Q: What does r2SCAN give for an O atom (bonded to 1 In and 2 Ga; 3.94 Å from the defect) at interstitial H (charge -1; as H on metal; nearest metals Ga at 1.5 Å, In at 2.3 Å, Ga at 3.4 Å, Ga at 3.7 Å and Zn at 3.8 Å) in amorphous In-Ga-Zn oxide (In:Ga:Zn = 3:2:1) (remark: not checked against measurements; a learned potential made the glass; usually not the lowest form at this charge; includes a lasting rearrangement of the glass; without the cell's charged background, about 0.2 eV higher per unit of positive charge; with the core hole its sign may differ)?
A: The O 1s binding energy shift in the initial-state approximation, relative to the O mean in the pristine film is -0.08 eV and the initial-state oxygen 1s core-electron binding energy minus that of the same atom without the defect is -0.03 eV.

Task: estimate the r2SCAN result for an O atom (bonded to 2 Ga and 2 Zn; 2.85 Å from the defect) at an O vacancy holding one H (charge -1; as H on metal; the missing O was bonded to 3 Ga; nearest metals Ga at 1.6 Å, Ga at 2.1 Å, Ga at 2.2 Å, Zn at 3.2 Å and Ga at 3.6 Å) in amorphous Ga-Zn-O with Ga:Zn = 5:1 (remark: not checked against measurements; a learned potential made the glass; metals trap two of the electrons; without the cell's charged background, about 0.2 eV higher per unit of positive charge; with the core hole its sign may differ).
Answer: O 1s binding energy shift in the initial-state approximation, relative to the O mean in the pristine film 0.01 eV and initial-state oxygen 1s core-electron binding energy minus that of the same atom without the defect -0.10 eV

Q: What does r2SCAN give for an O vacancy (charge 0) in amorphous oxide with a metal composition of In:Ga:Zn = 1:1:4 (remark: not checked against measurements; a learned potential made the glass; with the core hole its sign may differ; some sites may ionize in a larger cell; some sites include a lasting rearrangement of the glass)?
A: The mean of 25 per-site averages of the initial-state O 1s XPS binding energy shift for oxygen within 4 Å of the defect, with respect to the same atoms in its absence is 0.01 eV, the initial-state ΔE_B(O 1s) (mean for the defect's O neighbors within 4 Å, referenced to the same atoms in the defect-free cell, lowest of 25 sites) is -0.27 eV, the initial-state ΔE_B(O 1s) (mean for the defect's O neighbors within 4 Å, referenced to the same atoms in the defect-free cell, highest of 25 sites) is 0.21 eV and the site-to-site 1σ variation in the initial-state O 1s CLS for 25 sites, each an average over O within 4 Å of the defect, relative to the same atoms without the defect is 0.10 eV.

Q: What does r2SCAN give for an O atom (bonded to 4 In; 3.12 Å from the defect) at an O vacancy (charge +2; the missing O was bonded to 3 In; nearest metals In at 2.3 Å, In at 2.3 Å, In at 2.6 Å, In at 3.0 Å and In at 3.5 Å) in amorphous In2O3 (remark: not checked against measurements; a learned potential made the glass; includes a lasting rearrangement of the glass; without the cell's charged background, about 0.2 eV higher per unit of positive charge; with the core hole its sign may differ)?
A: The O 1s binding energy shift in the initial-state approximation, relative to the O mean in the pristine film is 0.28 eV and the initial-state oxygen 1s core-electron binding energy minus that of the same atom without the defect is -0.02 eV.

Q: What does r2SCAN give for an O atom (bonded to 1 Ga and 3 Zn; 3.05 Å from the defect) at an O vacancy holding one H (charge -1; as H on metal; the missing O was bonded to 1 In and 2 Zn; nearest metals Zn at 1.2 Å, In at 1.8 Å, Zn at 2.0 Å, Zn at 3.2 Å and Zn at 3.3 Å) in amorphous oxide with a metal composition of In:Ga:Zn = 2:1:3 (remark: not checked against measurements; a learned potential made the glass; it may ionize in a larger cell; metals trap two of the electrons, and in HSE06 such forms are almost never as stable as charge +1; without the cell's charged background, about 0.2 eV higher per unit of positive charge; with the core hole its sign may differ)?
A: The O 1s binding energy shift in the initial-state approximation, relative to the O mean in the pristine film is 0.63 eV and the initial-state oxygen 1s core-electron binding energy minus that of the same atom without the defect is 0.18 eV.

Task: estimate the r2SCAN result for an O atom (bonded to 2 In and 1 Ga; 3.62 Å from the defect) at an O vacancy (charge +2; the missing O was bonded to 2 In and 2 Ga; nearest metals Ga at 2.2 Å, Ga at 2.3 Å, In at 2.3 Å, In at 2.4 Å and Ga at 3.6 Å) in amorphous In-Ga oxide (In:Ga = 3:1) (remark: not checked against measurements; a learned potential made the glass; without the cell's charged background, about 0.2 eV higher per unit of positive charge; with the core hole its sign may differ).
Answer: O 1s binding energy shift in the initial-state approximation, relative to the O mean in the pristine film 0.11 eV and initial-state oxygen 1s core-electron binding energy minus that of the same atom without the defect 0.02 eV

Task: estimate the r2SCAN result for an O atom (bonded to 4 Zn; 2.45 Å from the defect) at interstitial H (charge -1; as a hydroxyl; nearest metals Zn at 2.3 Å, Zn at 2.3 Å, Ga at 2.4 Å, Zn at 2.4 Å and Zn at 2.6 Å) in amorphous Ga-Zn-O with Ga:Zn = 1:5 (remark: not checked against measurements; a learned potential made the glass; it may ionize in a larger cell; metals trap two of the electrons, and in HSE06 such forms are almost never as stable as charge +1; without the cell's charged background, about 0.2 eV higher per unit of positive charge; with the core hole its sign may differ).
Answer: O 1s binding energy shift in the initial-state approximation, relative to the O mean in the pristine film -0.32 eV and initial-state oxygen 1s core-electron binding energy minus that of the same atom without the defect -0.24 eV

Q: What does r2SCAN give for an O atom (bonded to 3 Ga; 2.67 Å from the defect) at an O vacancy with one H 2.4 Å away (charge -1; as H on metal; the missing O was bonded to 4 Ga; the metals nearest to the vacant site are Ga at 1.2 Å, Ga at 1.5 Å, Ga at 3.2 Å, Ga at 3.4 Å and Ga at 3.4 Å) in non-crystalline Ga2O3 (remark: not checked against measurements; a learned potential made the glass; metals trap two of the electrons; without the cell's charged background, about 0.2 eV higher per unit of positive charge; with the core hole its sign may differ)?
A: The O 1s binding energy shift in the initial-state approximation, relative to the O mean in the pristine film is 0.74 eV and the initial-state oxygen 1s core-electron binding energy minus that of the same atom without the defect is 0.22 eV.

Task: estimate the r2SCAN result for an O atom (bonded to 1 In and 2 Ga; 2.98 Å from the defect) at an O vacancy with one H 4.3 Å away (charge +1; as H on metal; the missing O was bonded to 2 In and 1 Ga; the metals nearest to the vacant site are Ga at 1.9 Å, In at 2.4 Å, In at 2.9 Å, Zn at 3.3 Å and Zn at 4.0 Å) in a-InGaZnO4 at a low density of 4.75 g/cm³ (remark: not checked against measurements; a learned potential made the glass; without the cell's charged background, about 0.2 eV higher per unit of positive charge; with the core hole its sign may differ).
Answer: O 1s binding energy shift in the initial-state approximation, relative to the O mean in the pristine film 0.34 eV and initial-state oxygen 1s core-electron binding energy minus that of the same atom without the defect 0.52 eV

Task: estimate the r2SCAN result for an O vacancy holding one H (charge -1; with two electrons trapped on metals) in amorphous oxide with a metal composition of In:Ga:Zn = 1:4:1 (remark: not checked against measurements; a learned potential made the glass; without the cell's charged background, about 0.2 eV higher per unit of positive charge; with the core hole its sign may differ; some sites may ionize in a larger cell; some sites include a lasting rearrangement of the glass; most sites are probably less stable than at charge +1).
Answer: mean of 26 per-site averages of the initial-state O 1s XPS binding energy shift for oxygen within 4 Å of the defect, with respect to the same atoms in its absence -0.08 eV, initial-state ΔE_B(O 1s) (mean for the defect's O neighbors within 4 Å, referenced to the same atoms in the defect-free cell, lowest of 26 sites) -0.22 eV and initial-state ΔE_B(O 1s) (mean for the defect's O neighbors within 4 Å, referenced to the same atoms in the defect-free cell, highest of 26 sites) 0.06 eV

Q: What does r2SCAN give for an O atom (bonded to 1 In and 3 Zn; 3.43 Å from the defect) at interstitial H (charge -1; as a hydroxyl; nearest metals In at 2.4 Å, In at 2.5 Å, Zn at 2.6 Å, Zn at 2.8 Å and In at 3.0 Å) in amorphous In-Zn oxide (In:Zn = 1:3) (remark: not checked against measurements; a learned potential made the glass; it may ionize in a larger cell; metals trap two of the electrons, and in HSE06 such forms are almost never as stable as charge +1; without the cell's charged background, about 0.2 eV higher per unit of positive charge; with the core hole its sign may differ)?
A: The O 1s binding energy shift in the initial-state approximation, relative to the O mean in the pristine film is 0.34 eV and the initial-state oxygen 1s core-electron binding energy minus that of the same atom without the defect is -0.17 eV.

Q: What does r2SCAN give for an O atom (bonded to 2 In and 1 Ga; 3.18 Å from the defect) at interstitial H (charge +1; as a hydroxyl; nearest metals Ga at 2.4 Å, Ga at 2.5 Å, In at 2.6 Å, Ga at 2.9 Å and In at 3.3 Å) in amorphous In-Ga-O with In:Ga = 1:2 (remark: not checked against measurements; a learned potential made the glass; includes a lasting rearrangement of the glass; without the cell's charged background, about 0.2 eV higher per unit of positive charge; with the core hole its sign may differ)?
A: The O 1s binding energy shift in the initial-state approximation, relative to the O mean in the pristine film is -0.34 eV and the initial-state oxygen 1s core-electron binding energy minus that of the same atom without the defect is -0.18 eV.

Task: estimate the r2SCAN result for an O atom (bonded to 2 In and 2 Zn; to 1 In and 3 Zn without the defect; 2.90 Å from the defect) at interstitial H (charge -1; as a hydroxyl; nearest metals Zn at 2.3 Å, Zn at 2.5 Å, In at 2.6 Å, In at 2.6 Å and In at 2.8 Å) in amorphous In-Zn-O with In:Zn = 1:2 (remark: not checked against measurements; a learned potential made the glass; it may ionize in a larger cell; metals trap two of the electrons, and in HSE06 such forms are almost never as stable as charge +1; includes a lasting rearrangement of the glass; without the cell's charged background, about 0.2 eV higher per unit of positive charge; with the core hole its sign may differ).
Answer: O 1s binding energy shift in the initial-state approximation, relative to the O mean in the pristine film -0.50 eV and initial-state oxygen 1s core-electron binding energy minus that of the same atom without the defect -0.34 eV

Q: What does r2SCAN give for an O atom (bonded to 2 In, 1 Ga and 1 Zn; 2.79 Å from the defect) at an O vacancy with one H 3.7 Å away (charge -1; as H on metal; the missing O was bonded to 4 In; the metals nearest to the vacant site are Ga at 1.7 Å, In at 1.7 Å, In at 1.8 Å, In at 3.2 Å and Zn at 3.6 Å) in amorphous oxide with a metal composition of In:Ga:Zn = 4:1:1 (remark: not checked against measurements; a learned potential made the glass; it may ionize in a larger cell; metals trap two of the electrons, and in HSE06 such forms are almost never as stable as charge +1; without the cell's charged background, about 0.2 eV higher per unit of positive charge; with the core hole its sign may differ)?
A: The O 1s binding energy shift in the initial-state approximation, relative to the O mean in the pristine film is 0.05 eV and the initial-state oxygen 1s core-electron binding energy minus that of the same atom without the defect is -0.08 eV.

Q: What does r2SCAN give for an O atom (bonded to 3 Ga; 2.95 Å from the defect) at interstitial H (charge -1; as H on metal; nearest metals Ga at 1.5 Å, Zn at 2.4 Å, Ga at 2.5 Å, Ga at 2.9 Å and Ga at 3.3 Å) in amorphous Ga-Zn-O with Ga:Zn = 2:1 (remark: not checked against measurements; a learned potential made the glass; usually not the lowest form at this charge; without the cell's charged background, about 0.2 eV higher per unit of positive charge; with the core hole its sign may differ)?
A: The O 1s binding energy shift in the initial-state approximation, relative to the O mean in the pristine film is -0.18 eV and the initial-state oxygen 1s core-electron binding energy minus that of the same atom without the defect is -0.05 eV.

Task: estimate the r2SCAN result for an O atom (bonded to 2 Ga and 1 Zn; 2.93 Å from the defect) at an O vacancy (charge 0; the missing O was bonded to 2 Ga and 1 Zn; nearest metals Zn at 1.5 Å, Ga at 1.6 Å, Ga at 2.5 Å, Zn at 3.0 Å and Ga at 3.3 Å) in amorphous Ga-Zn-O with Ga:Zn = 1:1 (remark: not checked against measurements; a learned potential made the glass; with the core hole its sign may differ).
Answer: O 1s binding energy shift in the initial-state approximation, relative to the O mean in the pristine film 0.31 eV and initial-state oxygen 1s core-electron binding energy minus that of the same atom without the defect 0.02 eV